Formula & Case & Theory & Hirshfeld charge of the silicon atom [e] & Hirshfeld charge of the hydrogen atom [e] & Hirshfeld atomic charge of each F [e] \\
\hline
gaseous SiHF3 & name: trifluorosilane & ωB97X-D3(BJ) & 0.60 & -0.05 & -0.18 \\